{"formula": "InGaZnO4 in a low-density amorphous state at 4.75 g/cm³", "case": "O atom (bonded to 1 In, 1 Ga and 1 Zn; 3.08 Å from the defect) at an O vacancy (charge 0; the missing O was bonded to 2 In and 1 Zn; nearest metals In at 2.1 Å, In at 2.2 Å, Zn at 2.5 Å, Zn at 2.8 Å and Zn at 3.6 Å)", "xc": "DFT-r2SCAN", "remark": "such values missed their lab check; a learned potential made the glass", "¹⁷O C_Q [MHz]": 5.57, "quadrupolar asymmetry parameter η_Q": 0.27}